First-principles data

| Formula | Symmetry | Case | Method | Remark | Result |
|---|---|---|---|---|---|
| BaAg2SiTe4 | I222 | H interstitial defect | a hydrogen-like model (on r²SCAN+rVV10's band mass) | a hydrogen-like estimate | acceptor level position above E_v 0.03 eV; distance of the deepest charge transition level from the closer band edge 0.03 eV |
| MgAl2Se4 | I-4 | - | r²SCAN+rVV10 | - | self-trapping energy for holes 0.33 eV; self-trapped hole level depth 1.06 eV |
| Hf10Ta2Be4CdSi8Te4 | C2/m | - | r²SCAN+rVV10 | - | magnetic moment 0.0 μB per atom |
| UReB4 | R-3m | - | DFT-r2SCAN | - | formation energy from the elements -0.4 eV per atom |
| Ni13Pt11 | I4/mmm | - | DFT-r2SCAN | - | magnetic moment 0.7 μB per atom |
| Ti9Si5Te2 | P21/c | - | DFT-PBEsol | - | bulk elastic modulus 134 GPa |
| Ti5Ta2Si2N10 | R-3m | - | DFT-r2SCAN | - | volume per atom 10 A^3/atom |
| HfNiH3(2 1 1) | Pnma | - | RPBE | - | RPBE adsorption energy of H -0.12 eV |